First-principles data

Compound; System; Functional; Remark; Net Bader charge on the adsorbate's original atoms [e]; Vacuum level shift on adsorption [eV]
MeOH adsorbed on bare tetragonal SrTiO3(001), SrO-ended; coverage 0.83 per nm², reacted: split into CH3O (on Sr) and H (on O), 1 O-H bond opened; r²SCAN+rVV10; the real surface's reconstruction is left out; -0.22; 0.50